Compound & Symmetry & Case & Theory & Result \\
\hline
cubic Zr$_3$MnO & Pm$\bar{3}$m, #221 & -3% uniaxial deformation along [110] & DFT-LDA & density of states within about 0.2 eV of the Fermi level 0.925 states/eV per atom; spin polarisation near the Fermi level -13.72 %; largest spin moment on one atom 3.121 μB \\
NbMoSi2 & P3m1 & on the lattice of NbMoAs2 & mBEEF & density of states within about 0.2 eV of the Fermi level 0.592 states/eV per atom \\
NbO & Pm-3m & +1% uniaxial strain along [111] & N12 & density of states within about 0.2 eV of the Fermi level 0.382 states/eV per atom; energy relative to the unstrained cell 1.098 meV/atom; uniaxial stress, positive in tension 3.078 GPa \\
trigonal Ni$_2$Ga$_2$Sn & P$\bar{3}$m1, #164 & under biaxial strain of -4.5% in the (0001) plane, other dimensions fixed & hybrid DFT (HSE06) & density of states within about 0.2 eV of the Fermi level 0.180 states/eV per atom; energy relative to the unstrained cell 61.83 meV/atom; mean in-plane stress, positive in tension -16.64 GPa \\
tetragonal Ba$_2$ZnCd & P4/mmm, #123 & - & DFT (PBEsol) & density of states within about 0.2 eV of the Fermi level 0.723 states/eV per atom; mean Fermi velocity 5.654 10⁵ m/s; shear modulus (Hill average) 16.70 GPa; Young's modulus (Hill average) 40.74 GPa; elastic constant C11 48.84 GPa; elastic constant C12 7.70 GPa \\
VW2N3 & R32 & - & LAK & density of states within about 0.2 eV of the Fermi level 0.536 states/eV per atom \\
Pt3Rh & Pm-3m & - & LDA+SOC & density of states within about 0.2 eV of the Fermi level 1.638 states/eV per atom \\
rhombohedral Li$_2$Hg$_2$PSb & R3m, #160 & - & OFR2 & density of states within about 0.2 eV of the Fermi level 0.081 states/eV per atom \\
diyttrium carbide electride & R$\bar{3}$m, #166 & (0001) plane strained biaxially by -0.8% & DFT (r2SCAN) & density of states within about 0.2 eV of the Fermi level 0.767 states/eV per atom; mean Fermi velocity 2.377 10⁵ m/s; energy relative to the unstrained cell 1.839 meV/atom; mean in-plane stress, positive in tension -1.581 GPa \\
tetragonal Sr$_2$CuO$_2$F$_2$ & I4/mmm, #139 & - & optB86b-vdW+U & density of states within about 0.2 eV of the Fermi level 0.101 states/eV per atom \\
tetragonal YPO$_2$F$_2$ & P$\bar{4}$m2, #115 & - & DFT-LDA & density of states within about 0.2 eV of the Fermi level 0.119 states/eV per atom \\
tetragonal Ti$_3$NbMoGa$_3$ & P4mm, #99 & - & DFT (r2SCAN) & density of states within about 0.2 eV of the Fermi level 0.990 states/eV per atom \\